| crystal | symmetry | functional | direction-averaged plasma frequency [eV] |
|---|---|---|---|
| orthorhombic Cs₂Au | Cmcm | r2SCAN, from the Fermi surface | 1.98 |
| cubic LaH | Fm3̄m | r2SCAN+rVV10, from the Fermi surface | 4.13 |
| tetragonal Ni₃P | - | r2SCAN, from the Fermi surface | 2.67 |
| orthorhombic Y₃Ni₂Ge₃ | Cmcm | r2SCAN, from the Fermi surface | 2.68 |